Computed values

Calculations on Cs3CeAc3S8 [R-3m] with r2SCAN+rVV10 yield a V<sub>zz</sub>(Ac) of 21.5 ×10²¹ V/m² and an Ac-site field-gradient asymmetry parameter of 0.24.
Calculations on orthorhombic Cs1 Mg1 Nd1 Te3 [Cmcm] with r2SCAN+rVV10 yield a d<sub>NN</sub>(Mg–Te) of 2.76 Å, a d<sub>NN</sub>(Nd–Te) of 3.19 Å and a d<sub>NN</sub>(Cs–Te) of 3.82 Å.
Calculations on YPdGe [Imm2] with r²SCAN yield a n(Y 4d) per atom summed over filled states of 2.0, a centre of gravity of the occupied Y 4d states with respect to the Fermi energy of -2.60 eV, a n(Pd 4d) per atom summed over filled states of 9.2, a centre of gravity of the occupied Pd 4d states with respect to the Fermi energy of -3.51 eV, a n(Ge 4s) per atom summed over filled states of 1.4 and a centre of gravity of the occupied Ge 4s states with respect to the Fermi energy of -8.90 eV.
With r²SCAN, we obtain for recoil-free γ-ray resonance absorption by tin-119 in hexagonal Rh2 Sn1 Sr1 [P6<sub>3</sub>/mmc] a Sn IS vs. CaSnO<sub>3</sub> or SnO<sub>2</sub> of 1.62 mm/s, a Sn Mössbauer ΔE<sub>Q</sub> of -1.47 mm/s, a V<sub>zz</sub>(Sn) of 17.7 ×10²¹ V/m² and a Sn-site field-gradient asymmetry parameter of 0.00.
With r2SCAN+rVV10 shifted to the HSE06 gap, we obtain for monoclinic Bi1 Cl1 O3 Ti1 [C2/m] a n<sub>∞</sub> of 2.27, an electronic part of the relative permittivity (ε<sub>el</sub>) of 5.14, a 589 nm refractive index of 2.36, a Δn (long-wavelength limit) of 0.126, a birefringence at 589 nm of 0.146 and an Abbe value of 19.
Calculations on CrP4O12 [C2/c] with r2SCAN+U yield a mean Cr Bader volume of 7.0 Å3, a mean P Bader volume of 2.9 Å3 and a mean O Bader volume of 16.1 Å3.
With r²SCAN, we obtain for monoclinic Au5 In6 [C2/m] an energy width ΔE of the hyperbolic window of 0.00 eV and a ⟨ε<sub>2</sub>^inter⟩ (800–2500 nm) of 69.
Calculations on monoclinic Lu1 S4 Y3 [C2/m] with r²SCAN yield a product of resistivity and electron mean free path along the least favourable axis of 12.9 ×10⁻¹⁶ Ω m².